{"compound": "T′-phase lanthanum cuprate", "system": "B atom occupying a Cu lattice site, 1-in-5 replacement", "method": "PBEsol", "substitution energy [eV]": -3.79}
{"compound": "titanium tantalum indium carbide (Ti3TaIn2C2)", "space_group": "P3m1", "system": "Nb(Ta), 1 of 4 replaced", "method": "PET-MAD-S 1.6 (machine-learned potential)", "substitution energy [eV]": -0.12}